Simulation summary

W(CO)6 adsorbed on amorphous HfO2 with 6.7 F per nm², coverage 0.84 per nm², intact by RPBE-D3//r²SCAN+rVV10 (remark: not checked against measurements; one small patch, and a learned potential made the glass; the surface is metastable, as it has a lower form) => adsorption energy (negative if bound) -0.67 eV
AlCl adsorbed on Al/Cu-terminated θ-CuAl2(101) by rev-vdW-DF2 (remark: this method missed its lab check) => adsorption energy (negative if bound) -1.90 eV, formation energy (against Al(s), HCl(g) and H2(g)) -1.51 eV
AlCpCl2 adsorbed on Al-terminated Ni2Al3(10-11) by r²SCAN+rVV10//rev-vdW-DF2 (remark: the same calculation in rev-vdW-DF2 missed its lab check) => adsorption energy (negative if bound) -2.45 eV, formation energy (against Al(s), CH4(g), HCl(g) and H2(g)) 1.77 eV
Ir(acac)3 adsorbed on Ir(211) precovered with 4.4 Al per nm², 1.82 nm² cell, acac: acetylacetonate by RPBE//rev-vdW-DF2 (remark: the same calculation in rev-vdW-DF2 missed its lab check on clean surfaces) => adsorption energy (negative if bound) 0.84 eV, change in adsorption energy from the clean surface (positive if weaker) 1.17 eV